Computed values

Q: What does r2SCAN meta-GGA give for orthorhombic titanium vanadium carbide Ti3VC4 [Cmmm]?
A: The ΔH_f is -0.94 eV/atom.

Experiment gives PbTe (B1, Fm-3m) a formation enthalpy of -73.2 kJ/mol (298 K).
Task: estimate the RPA@r²SCAN result for hexagonal lead telluride PbTe [P63/mmc] (hexagonal wurtzite as starting point).
Answer: ΔH_f -0.26 eV/atom

Task: estimate the MACE-MPA-0 (machine-learned potential) result for hexagonal intermetallic ZrCu2Pb [P63/mmc].
Answer: ΔH_f -0.03 eV/atom

Q: What does r2SCAN meta-GGA give for hexagonal Mg3Y3RhCuZn [P-62c]?
A: The ΔH_f is -0.41 eV/atom.

Q: What does HSE06 hybrid DFT give for MnPt4Cd3 [Pmmm]?
A: The ΔH_f is -0.55 eV/atom.

Task: estimate the SCAN result for Pb3HgSe4 [P1] (remark: doubtful: it includes the strain energy of another functional's geometry).
Answer: ΔH_f -0.44 eV/atom

Task: estimate the r2SCAN meta-GGA result for TaPt [Pmma].
Answer: ΔH_f -0.66 eV/atom

Task: estimate the PET-OMat-S (machine-learned potential) result for trigonal intermetallic PtSn4 [P3121].
Answer: ΔH_f -0.25 eV/atom

Task: estimate the DFT (PBEsol) result for tetragonal intermetallic Zr4Ti4CdAg3 [I4mm].
Answer: ΔH_f -0.07 eV/atom

Q: What does RPA@PBEsol give for tetragonal intermetallic TiPt2Al [P4/mmm] (remark: doubtful: it includes the strain energy of another functional's geometry)?
A: The ΔH_f is -0.99 eV/atom.

Task: estimate the PET-OMat-S (machine-learned potential) result for orthorhombic intermetallic Fe5Al6 [Immm].
Answer: ΔH_f -0.28 eV/atom

Q: What does PET-OMat-S (machine-learned potential) give for tetragonal intermetallic Ti6CoZn [I4/mmm]?
A: The ΔH_f is -0.12 eV/atom.